When an O vacancy near the interface of GeO2 on Ge(001) (1.9 Å into the amorphous GeO2 from interface 1, total charge 0, reaction: Ge-Ge + HF → Ge-F + H-Ge) is calculated with r²SCAN + harmonic transition-state theory (remark: one path at one site in one model; an end point may not be fully relaxed; only H's modes are counted; no tunnelling; not checked against measurements), the forward kinetic isotope effect, kH/kD, at 125 °C is 4.1 and the forward kinetic isotope effect, kH/kD, at 400 °C is 2.4.